formula  system  theory  remark  unrelaxed charge transition level (-1 → 0, initial-state geometry) with respect to the valence band top of Ge [eV]  reorganisation energy released in charge state 0 after vertical charge transition from -1 [eV]  mass-weighted displacement ΔQ between charge states 0 and -1 [amu^½ Å]
interstitial H near the Ge(111)/GeO2 interface  1.2 Å into the amorphous GeO2 from interface 1, bonded to 1 O at charge +1, bonded to 1 O at charge -1  DFT-HSE06  one site in one model; a metastable level; the H stays a proton, with its electrons on the stack's own atoms; this method missed its lab check  -0.12  0.56  7.4